| compound | case | method | remark | result |
|---|---|---|---|---|
| amorphous mixed oxide of indium, gallium and zinc in the atomic proportions 1:4:1 | O atom (bonded to 1 In and 3 Ga; 2.94 Å from the defect) at an O vacancy holding one H (charge -1; as H on metal; the missing O was bonded to 1 In and 2 Ga; nearest metals In at 1.8 Å, Ga at 1.8 Å, Ga at 2.4 Å, Ga at 3.2 Å and Ga at 3.3 Å) | DFT-r2SCAN | such values missed their lab check; a learned potential made the glass; metals trap two of the electrons, and in HSE06 such forms are almost never as stable as charge +1 | ¹⁷O quadrupole coupling C_Q (eQV_zz/h) 3.90 MHz; electric field gradient asymmetry parameter 0.36 |
| F_O defect in a-In-Ga-Zn-O with a cation ratio of In:Ga:Zn = 1:1:2 | O site originally coordinated by two Ga at 1.80 and 1.88 Å and one Zn at 1.96 Å | DFT-HSE06 | a learned potential made the glass; not checked against measurements; one site in one model | Fermi level, counted upwards from the conduction band minimum, at which the ion takes two electrons and parts into a neutral O vacancy and a distant ion (charge +1) 0.26 eV |